Calculated properties

At the optB88-vdW//rev-vdW-DF2 level, the reaction cyclo[CCCHCHCHCH]* → CCHCHCHCHC* on Ru(0001) (remark: the same calculation in rev-vdW-DF2 missed its lab check) shows an activation barrier relative to the adsorbed reactant of 0.84 eV.